- RbLiPtCl6 (#149): r2SCAN+rVV10 shifted to the HSE06 gap refractive index perpendicular to the c axis at 589 nm 1.93, refractive index for 589 nm light polarised parallel to the c-axis 1.89
- Na4Y3AsS8 (#166): r2SCAN shifted to the HSE06 gap refractive index perpendicular to the c axis at 589 nm 2.79, refractive index for 589 nm light polarised parallel to the c-axis 2.48
- Rb3La2CeTe6 (C2/m): r2SCAN+rVV10 shifted to the HSE06 gap RI (λ = 589 nm, ⊥ ab plane) 2.24, refractive index for 589 nm light polarised parallel to the a-axis 2.39, refractive index along the b axis at 589 nm 2.39
- SbPF6 (Pm): r2SCAN+rVV10 shifted to the HSE06 gap refractive index along a* (λ = 589 nm) 1.56, refractive index for 589 nm light polarised parallel to the c-axis 1.58, refractive index along the b axis at 589 nm 1.59
- Tutton salt K2Mg(SeO4)2·6H2O: r2SCAN shifted to the HSE06 gap refractive index along a* (λ = 589 nm) 1.54, refractive index along the b axis at 589 nm 1.54, refractive index for 589 nm light polarised parallel to the c-axis 1.55
- NaUO3Cl (#11): r2SCAN+rVV10 shifted to the HSE06 gap RI (λ = 589 nm, ⊥ ab plane) 1.89, refractive index for 589 nm light polarised parallel to the a-axis 1.92, refractive index along the b axis at 589 nm 2.03
- C15H7F3N2OS (P-1): r2SCAN+rVV10 shifted to the HSE06 gap refractive index at 589 nm for light polarized at 45° to b 1.64, refractive index n for 589 nm light polarised at 47° to the c axis 1.82, refractive index at 589 nm in a direction 27° from the a axis 2.06
- Sr3Sc2O5Cl2 (#139): r2SCAN shifted to the HSE06 gap refractive index perpendicular to the c axis at 589 nm 1.89, refractive index for 589 nm light polarised parallel to the c-axis 1.88
- CNAS (Ca3Al3NbSi2O14): r2SCAN shifted to the HSE06 gap refractive index perpendicular to the c axis at 589 nm 1.77, refractive index for 589 nm light polarised parallel to the c-axis 1.81
- C8H20Cl4N2Pb (P21/c): r2SCAN+rVV10 shifted to the HSE06 gap refractive index n for 589 nm light polarised nearly normal to the b–c plane 1.75, refractive index along the b axis at 589 nm 1.78, refractive index n for 589 nm light polarised at 8° to the c axis 1.79
- PuTiF7 (#4): r2SCAN shifted to the HSE06 gap refractive index (589 nm, nearly ⊥ ab plane) 1.83, refractive index along the b axis at 589 nm 2.03, refractive index at 589 nm in a direction 5° from the a axis 2.08
- K3Mo2Br9 (#176): r2SCAN+U+rVV10 shifted to the HSE06 gap refractive index perpendicular to the c axis at 589 nm 2.00, refractive index for 589 nm light polarised parallel to the c-axis 2.02
- TlAlSi3O8 (P-1): r2SCAN shifted to the HSE06 gap refractive index n for 589 nm light polarised at 21° to the c axis 1.65, refractive index at 589 nm in a direction 36° from the a axis 1.66, refractive index at 589 nm for light polarized at 32° to b 1.66
- CsGaBr4 (Pnma): r2SCAN+rVV10 shifted to the HSE06 gap refractive index for 589 nm light polarised parallel to the a-axis 1.80, refractive index along the b axis at 589 nm 1.78, refractive index for 589 nm light polarised parallel to the c-axis 1.78
- PtC10N2H10Cl4 (#12): r2SCAN+rVV10 shifted to the HSE06 gap refractive index at 589 nm in a direction 6° from the a axis 1.73, refractive index (589 nm, nearly ⊥ ab plane) 2.22, refractive index along the b axis at 589 nm 2.22
- C2H6MnO6P2 (#2): r2SCAN+rVV10 shifted to the HSE06 gap refractive index at 589 nm for light polarized at 37° to b 1.62, refractive index n for 589 nm light polarised at 18° to the c axis 1.63, refractive index at 589 nm in a direction 36° from the a axis 1.67